Simulation summary

rhombohedral InBiTe2 in No. 166; HSE06 with spin-orbit coupling; band gap by HSE06 with spin-orbit coupling 0.15 eV; inversion energy by HSE06 (negative if inverted) 0.63 eV
cubic lead polonide (PbPo) in No. 225; HSE06 with spin-orbit coupling; band gap by HSE06 with spin-orbit coupling 0.00 eV; inversion energy by HSE06 (negative if inverted) -0.51 eV